First-principles data

formula & symmetry & system & theory & remark & electron affinity [eV] & measured \\
\hline
wurtzite CdTe(10-10) & P63mc & thickness t = 7.9 Å & DFT (PBEsol) & - & 3.9 & CdTe (zinc blende, F-43m): electron affinity = 4.28 eV (300 K) \\
monoclinic SiO2(1 0 0) & P21 & thickness t = 13.1 Å & revTPSS & - & 4.5 & SiO2 (amorphous): electron affinity = 0.9 eV (298 K) \\
corundum-type In2O3 & R-3c & (0001) surface, 9.7 Å film & DFT (PBE) & - & 5.1 & In2O3 (Ia-3): electron affinity = 4.3 eV \\
rhombohedral CdHfO3 (cadmium hafnium oxide) & R3c & (11-20) facet, thickness t = 8.3 Å & DFT (r2SCAN) & - & 3.8 & - \\
monoclinic Al5InP3As3(0 1 0) & Cm & thickness t = 17.9 Å & DFT (LDA) & - & 4.5 & - \\
rhombohedral Cr2Cl3Br3 & R3 & ultrathin sheet, 1 layer thick & DFT (LDA) & doubtful & 4.9 & - \\
Al3Se2S & - & ultrathin sheet & DFT (PBE) & - & 3.9 & - \\
Hf2Pt2Se3STe4 & - & ultrathin sheet & HSEsol & doubtful: the cells may differ in a second way, such as a distortion that only some of them made, so their differences needn't come from the stated change & 4.5 & - \\